First-principles data

formula & system & theory & remark & result \\
\hline
thermal ALD of Mo on Mo(111) from MoCl4, then NH3 & doses: 10 Pa for 2 s then 100 Pa for 10 s, with 5 s purges & a mean-field microkinetic model on optB88-vdW//rev-vdW-DF2 (worse than guessing on published processes) & this model missed its lab check; saturation is unsure, as dense layers rebuild the surface; no growth of Mo; that may be false, as this functional puts deposition too far uphill & net Mo growth per cycle (300 °C) 0.065 atoms/nm² \\
thermally driven ALD of MoSi₂ on Si-terminated tetragonal-phase MoSi₂(112) with Mo((CH₃)₃CN)2(N(CH₃)₂)2 in the first half-cycle and SiH₃Cl in the second & doses: 10 Pa for 2 s then 100 Pa for 10 s, with 5 s purges & a mean-field microkinetic model on RPBE//rev-vdW-DF2 (worse than guessing on published processes) & this model missed its lab check; growth from the precursor alone may be false; the model has no sink for the precursor's carbon, so any that stays limits growth; saturation is unsure, as dense layers rebuild the surface; no growth of MoSi2; that may be false, as this functional puts deposition too far uphill & net Mo growth per cycle (100 °C) 0.00 atoms/nm²; net Si growth per cycle (100 °C) 0.00 atoms/nm²; net Mo growth per cycle (200 °C) 0.00 atoms/nm²; net Si growth per cycle (200 °C) 0.00 atoms/nm²; net Mo growth per cycle (300 °C) 0.00 atoms/nm²; net Si growth per cycle (300 °C) 0.00 atoms/nm² \\
thermal ALD of Mo3Si on Si-terminated Mo3Si(110) from Mo((CH3)3CN)2(N(CH3)2)2, then Si2Cl6, then H2 & doses: 10 Pa for 2 s then 100 Pa for 10 s then 100 Pa for 10 s, with 5 s purges & a mean-field microkinetic model on optB88-vdW//rev-vdW-DF2 (worse than guessing on published processes) & this model missed its lab check; growth from the precursor alone may be false; the model has no sink for the precursor's carbon, so any that stays limits growth; saturation is unsure, as dense layers rebuild the surface; no growth of Mo3Si, with solid Si3N4 favoured; that may be false, as this functional puts deposition too far uphill & net Mo growth per cycle (200 °C) 0.00 atoms/nm²; net Si growth per cycle (200 °C) 0.00 atoms/nm² \\